[HSE06] Mg3Ir2Ag (P4/mmm): volume = 16 Å³/atom
[mBEEF] TaAu (Cmme): density of states within about 0.2 eV of the Fermi level = 0.646 states/eV per atom, mean Fermi velocity = 5.090 10⁵ m/s
[PBEsol] InBSb2 (P-4m2): elastic constant C33 = 107.7 GPa, elastic constant C44 = 36.59 GPa, Drude plasma energy (mean over directions) = 1.505 eV, Drude plasma energy (in the basal plane) = 1.519 eV, Drude plasma energy (along c) = 1.477 eV, resistivity times mean free path, ρλ (mean over directions) = 99.76 10⁻¹⁶ Ω m²
[r2SCAN] LaCuAl6 (P4/mmm): bulk modulus = 83 GPa
[MS2] MoSi2-type Cr2Al, +1.6% biaxial strain parallel to (110), zero out-of-plane strain: density of states within about 0.2 eV of the Fermi level = 0.702 states/eV per atom, mean Fermi velocity = 3.338 10⁵ m/s, energy relative to the unstrained cell = 8.765 meV/atom, mean in-plane stress, positive in tension = 6.976 GPa
[PBEsol] CsNaO (P4/nmm): lowest optical phonon at the zone centre (negative if imaginary) = 32.97 cm⁻¹, mean electronic relative permittivity = 4.146, long-wavelength refractive index (mean over directions) = 2.036
[PBEsol] ilmenite-type magnesium metagermanate, +3% (10-10) biaxial strain: energy relative to the unstrained cell = 17.20 meV/atom, mean in-plane stress, positive in tension = 8.949 GPa
[PBEsol] TaW2N3 (R32): longitudinal speed of sound in a polycrystal = 6.471 km/s, transverse speed of sound in a polycrystal = 3.592 km/s, elastic Debye temperature = 548.5 K
[r2SCAN] Rb2LiMoF6 (Fm-3m): lowest optical phonon at the zone centre (negative if imaginary) = 99.18 cm⁻¹
[PET-OMAD-S (machine-learned potential)] YIn2Te2S2 (Cm) (remark: without LO-TO splitting): highest zone-center phonon = 237 cm-1
[PET-OMat-S (machine-learned potential)] YZn3Cu2 (Cmmm): lowest optical phonon at the zone centre (negative if imaginary) = 64.36 cm⁻¹
[HSE06] WMoSi4C6 (P3m1): calculated band gap = 0.0 eV